First-principles data

1. TaSi2 [Cmcm], on the lattice of ZrSi2: r2SCAN DOS within ~0.2 eV of E_F 0.407 states/eV per atom